Calculated properties

Nickel at a substitutional site (Ni_{Ru}) in hcp ruthenium was studied in RPBE (remark: the same calculation in PBEsol missed its lab check), where its relaxation volume equals -2.2 Å³, its slope of the formation energy with tensile biaxial strain in the (001) plane equals 61 meV/% and its slope of the formation energy with tensile strain under uniaxial stress along [100] equals 23 meV/%.
Within r2SCAN+rVV10 with spin–orbit coupling, an adatom of Pt on free-standing monolayer h-BN (remark: such values missed their lab check) is found to have a transition level above valence band (+1/0) of -0.34 eV, a transition level relative to the vacuum level (+1/0) of -6.38 eV, a transition level above valence band (0/-1) of 3.39 eV and a transition level relative to the vacuum level (0/-1) of -2.65 eV.
An O atom (bonded to 2 In and 1 Zn; 2.64 Å from the defect) at interstitial H (charge -1; as H on metal; nearest metals Zn at 1.8 Å, In at 1.9 Å, Zn at 3.0 Å, Zn at 3.1 Å and In at 3.2 Å) in amorphous oxide with a metal composition of In:Ga:Zn = 4:2:3 was studied in HSE06 on r2SCAN geometries (remark: such values missed their lab check; a learned potential made the glass; usually not the lowest form at this charge), where its quadrupole coupling C_Q of ¹⁷O equals 5.16 MHz.
Within r2SCAN+rVV10, a free-standing (201) slab of antipolar orthorhombic (Pbca) Hf0.5Zr0.5O2 with 8 cation layers (indexed with a = 10.0 Å, b = 5.2 Å, c = 5.1 Å, alternating Hf/Zr layers, no adsorbates) (remark: not checked against measurements) is found to have a mean bond length of O bound to 2 cations (at the surface) of 2.05 Å, a mean Bader charge of O bound to 2 cations (at the surface) of -1.32 e, a mean bond length of O bound to 3 cations (at the surface) of 2.13 Å and a mean Bader charge of O bound to 3 cations (at the surface) of -1.31 e.
Within rev-vdW-DF2, 2,2,6,6-tetramethyl-3,5-heptanedione (enol) adsorbed on bare W(110) (molecular adsorption, coverage 0.67 nm⁻²) (remark: the same calculation in r2SCAN+rVV10 missed its lab check) is found to have an adsorption energy (negative if bound) of -2.73 eV.
Within scalar-relativistic r2SCAN, an isolated pair of neutral Ni and Rh atoms (lowest electronic state found, the interaction energy over the bare nuclei's repulsion) (remark: not checked against measurements) is found to have a screening function (0.3 Å apart) of 0.133, a screening function (0.35 Å apart) of 0.104, a screening function (0.4 Å apart) of 0.0824, a screening function (0.45 Å apart) of 0.0663, a screening function (0.5 Å apart) of 0.0541 and a screening function (0.6 Å apart) of 0.0341.
the aqueous cleavage of the Si-O bond of Si(C3H7)(OH)2-OSiH3 (a cluster model of a low-k film or a silane's monolayer) by HF with H3O⁺ (3 extra explicit H2O, [preassociated etchant] = 1 M, associative mechanism) was studied in ωB97M-V/SMD//B3LYP-D4 (remark: this method missed its lab check), where its Gibbs energy barrier at 25 °C (largest rise from the reactants or any minimum reached first) equals 67.7 kJ/mol and its log10 of the Eyring rate per bond in s⁻¹ (25 °C, 1 mol/L of preassociated etchant) equals 0.9.
Within RPBE//r2SCAN+rVV10, the etch step (*Si)2(*SiH)SiH + H(g) → (*Si)(*SiH)SiH2 + *Si (H• breaking the Si-Si back bond; doped with P; P in place of a subsurface Si, two bonds from the site) on Si(100)-(2×1), with one H on each dimer atom (1.18 nm² cell) (remark: not checked against measurements; a state is metallic, and so sensitive to the k-mesh; for very heavy doping, and the dopant's effect is uncertain by about 0.1 eV) is found to have a reaction energy (from the separated reactants to the product) of -1.77 eV.
Within r2SCAN with half a core hole, an O atom (neighbours Zn at 1.84 Å (which has 4 O), Ga at 1.88 Å (5 O), In at 2.14 Å (6 O); 2.32 Å from the defect) at an O vacancy (charge 0; the missing O was bonded to 1 In, 1 Ga and 2 Zn; nearest metals Ga at 1.6 Å, Zn at 1.9 Å, Zn at 2.5 Å, In at 2.5 Å and Ga at 3.5 Å) in non-crystalline InGaZnO4 formed by cooling at 3 kelvin per picosecond (remark: such values missed their lab check; a learned potential made the glass) is found to have a shift of the onset of the O K-edge absorption (relative to the same atom without the defect) of -1.02 eV and a shift of the centroid of the O K-edge absorption (relative to the same atom without the defect) of -0.64 eV.
the polar dissociation of an isolated SnH2F2 molecule to SnHF2⁺ and H⁻ by electron impact was studied in B2GP-PLYP-D3(BJ)//ωB97X-D3(BJ) (remark: not checked against measurements), where its thermochemical threshold energy at 0 K equals 11.45 eV.
A self-supporting film (orientation (0001), thickness 1.75 nm) of molybdenum phosphide [P-6m2] (11 atomic layers thick, Mo-terminated top and bottom, top side covered with 5.5 ordered H adatoms per nm², current in the [11-20] direction at 300 K) was studied in r2SCAN (remark: not checked against measurements), where its ballistic conductance per width (Fermi level shifted by -0.2 eV) equals 11.5 G₀/nm, its ballistic conductance per width (Fermi level shifted by -0.1 eV) equals 11.2 G₀/nm, its ballistic conductance per width (Fermi level shifted by +0.1 eV) equals 11.4 G₀/nm and its ballistic conductance per width (Fermi level shifted by +0.2 eV) equals 12.3 G₀/nm.
Within r2SCAN-D4//PBE0-D3(BJ), the gas-phase reaction SbH2Cl → SbH + HCl (remark: not checked against measurements) is found to have a reaction enthalpy at 298 K of 145.7 kJ/mol.
The initial uptake of (1,3-cyclohexadiene)(p-cymene)ruthenium after the inhibitor acetic acid (100 Pa; a layer with a one-molecule gap in each cell wherever it stays) on bare Ru(0001) vs. a-SiO2 (4.1 OH/nm²) (under 10 Pa of precursor) was studied in transition-state theory on rev-vdW-DF2//r2SCAN+rVV10 (no better than guessing on published processes) (remark: this method missed its lab check on sticking probabilities; first steps on ideal surfaces, not a film's selectivity; one patch of a glass that a learned potential made; the limits are for a further step that takes 1 s or no time; the slab has a lower form; this approach missed its lab check on selectivity; uptake on Ru(0001) is rough; uptake on SiO2 is rough), where its lower limit of log10 of the uptake rate on Ru(0001) over that on SiO2 (150 °C) equals -13.1 and its upper limit of log10 of the uptake rate on Ru(0001) over that on SiO2 (150 °C) equals -0.1.
Within r2SCAN, an additional ruthenium atom in the amorphous AlN matrix (averaged over the lowest-energy site in each cell) (remark: not checked against measurements; a learned potential made the glass) is found to have a transition level above valence band (+2/+1) of 0.56 eV, a transition level above valence band (+1/0) of 1.03 eV and a transition level above valence band (0/-1) of 1.83 eV.
Within scalar-relativistic Hartree-Fock, an isolated neutral Ta–W atom pair (pair energy minus the sum of the isolated-atom energies, lowest state found) (remark: not checked against measurements) is found to have an interaction energy (1 Å apart) of 264.0 eV.
An inhibitor layer of aniline (bound by aniline → aniline*) on amorphous HfO2 surface with 6.7 F atoms per nm² (inhibitor coverage 0.8 nm⁻² (molecules), 1.19 nm² cell) was studied in r2SCAN+rVV10 (remark: one patch of a glass that a learned potential made; the slab has a lower form), where its mean length of the N-Hf bonds to the surface equals 2.37 Å, its mean Bader charge of a molecule's largest adsorbed fragment equals 0.12 e and its change in the cell's dipole moment from the uninhibited surface (positive if its positive end points outward) equals 0.32 e Å.